Crystal  Functional  Remark  Result
fully strained (unrelaxed in-plane) epitaxial Zn layer on Au(110)  r²SCAN+rVV10  this method missed its lab check on wetting; two layers have merged into one denser, buckled layer; includes a change of the substrate itself; a form with a torn or sheared substrate is lower  energy per atom to add monolayer 2 from the unstrained bulk metal 0.17 eV
fully strained (unrelaxed in-plane) epitaxial V layer on Al(110)  PBEsol  the same calculation in r2SCAN+rVV10 missed its lab check on wetting; a layer relaxed to another structure in this method  energy per atom to add monolayer 2 from the unstrained bulk metal 0.38 eV; energy per atom to add monolayer 3 from the unstrained bulk metal -0.36 eV
fully strained (unrelaxed in-plane) epitaxial Mo layer on Al(100)  rev-vdW-DF2  the same calculation in r2SCAN+rVV10 missed its lab check on wetting; a layer relaxed to another structure in this method  energy per atom to add monolayer 2 from the unstrained bulk metal 0.40 eV; energy per atom to add monolayer 3 from the unstrained bulk metal 0.28 eV
pseudomorphic Os overlayer on clean cubic TaN(100)  PBEsol  the same calculation in r2SCAN+rVV10 missed its lab check on wetting; depends on the slab's thickness, as the crystal is unstable; a layer relaxed to another structure in this method; includes a change of the substrate itself; a form with a torn or sheared substrate is lower; a soft, vacancy-free slab, unlike the real crystal; the slab's layers can slide, which moves energies by 0.2 eV  energy per atom to add monolayer 2 from the unstrained bulk metal 0.74 eV
fully strained (unrelaxed in-plane) epitaxial Ir layer on Cu(111)  RPBE  the same calculation in r2SCAN+rVV10 missed its lab check on wetting; a stack has a lower form in a 2×2 cell  energy per atom to add monolayer 2 from the unstrained bulk metal 0.44 eV; energy per atom to add monolayer 3 from the unstrained bulk metal 0.24 eV
fully strained (unrelaxed in-plane) epitaxial Ni layer on Au(110)  rev-vdW-DF2  the same calculation in r2SCAN+rVV10 missed its lab check on wetting; two layers have merged into one denser, buckled layer; includes a change of the substrate itself; a form with a torn or sheared substrate is lower  energy per atom to add monolayer 2 from the unstrained bulk metal 0.85 eV
pseudomorphic Al on bare cubic TaN(100)  rev-vdW-DF2  the same calculation in r2SCAN+rVV10 missed its lab check on wetting; depends on the slab's thickness, as the crystal is unstable; includes a change of the substrate itself; a soft, vacancy-free slab, unlike the real crystal; the slab's layers can slide, which moves energies by 0.2 eV  energy per atom to add monolayer 2 from the unstrained bulk metal 0.16 eV
fully strained (unrelaxed in-plane) epitaxial V layer on Ni(110)  rev-vdW-DF2  the same calculation in r2SCAN+rVV10 missed its lab check on wetting; the program warned about an electronic state  energy per atom to add monolayer 2 from the unstrained bulk metal 0.10 eV; energy per atom to add monolayer 3 from the unstrained bulk metal 0.16 eV; binding energy per atom of the first monolayer against free atoms (positive if bound) 5.55 eV; energy per atom to bury the first monolayer under the substrate's top layer -0.50 eV